## CsSrCl3 in Cmcm
PBEsol results
remark: doubtful
me*: 0.41 m0

## LiBiWO6 in Imma, No. 74
r2SCAN results
me*: 0.76 m0

## Au2BiAsO8 in C2, No. 5, +3% uniaxial strain along [100], other dimensions held
PW91 results
me*: 1.48 m0

## WO2F2 in Pmc2_1, No. 26, +2% biaxial strain in the (100) plane, other dimensions held
LDA results
remark: doubtful
me*: 0.83 m0

## TaVO5 in P2_1/m, No. 11, at 6 GPa
PBEsol results
remark: doubtful: the result may have an error that comes from the set-up or the analysis
me*: 4.71 m0

## CrSi2 in P6_422, No. 181, +2.4% uniaxial strain along [0001], other dimensions held
LDA results
me*: 0.77 m0
observed: unstrained CrSi2 (C40, P6222): electron mass = 7 m_e (density-of-states, approximate)

## WMoO6 in Imma, No. 74
r2SCAN results
remark: doubtful
me*: 0.26 m0

## MgZnO2 in R-3m, +2.4% shear strain between [11-20] and [1-100]
PBEsol results
me*: 0.26 m0

## B2 RbCl, +1% biaxial strain in the (110) plane
GLLB-SC results
me*: 0.41 m0
observed: unstrained RbCl (phase not stated): electron mass = 1.03 m_e (polaron mass, at 5 K or lower, cyclotron resonance)

## Cd3ZnS4 in Cm, No. 8
optB88-vdW results
me*: 0.13 m0

## Sr2SnTiO6 in P4/mmm, at 12 GPa
LDA results
remark: doubtful
me*: 1.47 m0

## Cs2ClBr in P4mm, -1.5% biaxial strain in the (001) plane
PBE results
me*: 0.34 m0